r2SCAN run on monoclinic IrFe₃Sb₈ (space group P2/m, #10) (remark: the magnetic order is undecided) finished: magnetic moment = 0.2 μB per atom
HSE06 run on cubic BeBaO₂ (space group Fd3̄m, #227) finished: magnetic moment = 0.0 μB per atom
r2SCAN run on monoclinic Rh₃Er₂SiH₂ (space group Cm, #8) (remark: 4f moments left out) finished: magnetic moment = 0.0 μB per atom
r2SCAN+U run on monoclinic TiMn₂Ni₃O₈ (space group Cm, #8) finished: magnetic moment = 0.1 μB per atom
r2SCAN+U run on orthorhombic AlNiBO₄ (space group Pnma, #62) finished: magnetic moment = 0.0 μB per atom
HSEsol run on La2SnTe3 (space group P42/nmc) finished: magnetic moment = 0.0 μB per atom
r2SCAN run on hexagonal PrNa₃O₃ (space group P6₃/mmc, #194) (remark: 4f moments left out) finished: magnetic moment = 0.0 μB per atom
r2SCAN+U run on triclinic Li₃Co₂P₃O₁₁ (space group P1, #1) finished: magnetic moment = 0.0 μB per atom
HSE06+D3 run on monoclinic TcMo₂O₈ (space group C2/m, #12) finished: magnetic moment = 0.0 μB per atom
r2SCAN run on orthorhombic ReTaGe (space group Ima2, #46) finished: magnetic moment = 0.0 μB per atom
r2SCAN run on KMnCrTe2 (space group I-4m2) finished: magnetic moment = 0.0 μB per atom
r2SCAN run on Ba5Fe11O20(BO3) (space group R3) finished: magnetic moment = 0.1 μB per atom
PBE run on LuPtSn (space group P-62m) finished: magnetic moment = 0.0 μB per atom
r2SCAN run on orthorhombic Fe₂K₃O₄ (space group Fddd, #70) finished: magnetic moment = 0.0 μB per atom
HSEsol run on zinc-blende ZnPo finished: magnetic moment = 0.0 μB per atom
r2SCAN run on cubic ReMoV₂ (space group Fm3̄m, #225) finished: magnetic moment = 0.0 μB per atom
r2SCAN+U run on triclinic manganese(III) arsenate (space group P1̄, #2) finished: magnetic moment = 0.0 μB per atom
r2SCAN+U run on cubic ZrNiF₆ (space group Fm3̄m, #225) finished: magnetic moment = 0.0 μB per atom
r2SCAN run on trigonal Sr₂CO₄ (space group P3̄m1, #164) finished: magnetic moment = 0.0 μB per atom
r2SCAN run on Ti3O (space group P-31c) finished: magnetic moment = 0.0 μB per atom
r2SCAN run on LiNiPd2 (space group Fm-3m) finished: magnetic moment = 0.3 μB per atom
r2SCAN run on AlO(OH) (space group P212121) finished: magnetic moment = 0.0 μB per atom
r2SCAN run on RbCrON (space group I212121) finished: magnetic moment = 0.0 μB per atom
r2SCANh run on NaLa3HgO6 (space group R-3c) finished: magnetic moment = 0.0 μB per atom
r2SCAN+rVV10 run on RbNaPtC2 (space group P-3m1) finished: magnetic moment = 0.0 μB per atom
PBE run on TiNb3 (space group Fm-3m) finished: magnetic moment = 0.0 μB per atom
r2SCAN run on Li4CuAl3O8 (space group R-3m) finished: magnetic moment = 0.0 μB per atom
r2SCAN run on orthorhombic Co₃La₃CaC₃ (space group Imm2, #44) finished: magnetic moment = 0.0 μB per atom
r2SCAN+U run on monoclinic Zr₂MnNaF₁₁ (space group C2/m, #12) (remark: the magnetic order is undecided) finished: magnetic moment = 0.0 μB per atom
r2SCAN run on monoclinic MoLiF₄ (space group C2/m, #12) finished: magnetic moment = 0.0 μB per atom
r2SCAN run on tetragonal BaBOF₃ (space group P4₁2₁2, #92) finished: magnetic moment = 0.0 μB per atom
PBE run on double perovskite OsScBa₂O₆ finished: magnetic moment = 0.0 μB per atom